Compound & Case & Method & Remark & Result \\
\hline
initially clean Al(100) with 3.1 F atoms added per nm² & recoil ejection of AlF from the surface, collective kick of the AlF unit (shared ligands in) along the surface normal, outward, 7 Al–Al and 1 F–Al bonds to the surface, Al at −3.82 Å relative to the highest atom, 1.27 nm² cell, 0 K, one 5.907 eV trajectory, departing species = kicked atoms with ligands that went along, minus any shed & r²SCAN molecular dynamics & - & restoring force on the departing fragment at 10.33 fs 2.28 eV/Å; restoring force on the departing fragment at 21.96 fs 2.60 eV/Å; restoring force on the departing fragment at 37.23 fs 1.97 eV/Å; restoring force on the departing fragment at 53.97 fs 2.10 eV/Å; restoring force on the departing fragment at 76.66 fs 2.23 eV/Å; restoring force on the departing fragment at 115.89 fs -0.14 eV/Å \\
clean amorphous HfO$_2$ after replacing O with 2 F at 0.8 nm⁻² & recoil ejection of HfF from the surface, single trajectory, E$_{recoil}$ = 20.49 eV, HfF with its bridging ligands kicked collectively along the outward normal, 5 Hf–O + 1 F–Hf bonds to the surface, Hf depth 1.08 Å below the top atom, cell area 1.19 nm², 0 K, leaving fragment = kicked atoms + ligands still attached − any lost & r²SCAN molecular dynamics & a learned potential made the glass & restoring force on the departing fragment at 13.28 fs 5.97 eV/Å; restoring force on the departing fragment at 24.21 fs 5.04 eV/Å; restoring force on the departing fragment at 37.84 fs 4.47 eV/Å; restoring force on the departing fragment at 51.91 fs 3.59 eV/Å; restoring force on the departing fragment at 67.86 fs 4.29 eV/Å; restoring force on the departing fragment at 85.69 fs 6.56 eV/Å \\
initially clean Mo(110) with 4.8 N atoms added per nm² & recoil ejection of MoN from the surface, MoN with its shared ligands kicked outward normal to the surface, its Mo bonded to 10 surface Mo and 1 surface N atoms, its N atoms making 2 bonds to surface Mo, Mo 0.94 Å under the uppermost atom, 0.84 nm², 0 K, one run at 10.92 eV recoil, fragment being the kicked atoms carrying any ligands that held on, minus any that split away & r²SCAN molecular dynamics & - & restoring force on the departing fragment at 143.53 fs 0.65 eV/Å; restoring force on the departing fragment at 191.17 fs -0.03 eV/Å \\
clean amorphous InGaZnO$_4$ after addition of HCl at 7.7 nm⁻² & recoil ejection of ZnCl from the surface, one trajectory at a recoil energy of 5.208 eV, collective outward-normal kick to ZnCl including bridging ligands, 1 Zn-O, 2 Zn-Cl and 1 Cl-Zn surface bonds, Zn 0.91 Å below the highest atom, 1.16 nm² cell, 0 K, departing species defined as the kicked atoms and any ligands hanging on them, excluding any that split off & r²SCAN molecular dynamics & may be off, as the trajectory didn't conserve energy well; a learned potential made the glass & restoring force on the departing fragment at 227.8 fs -0.45 eV/Å; restoring force on the departing fragment at 284.8 fs 1.82 eV/Å \\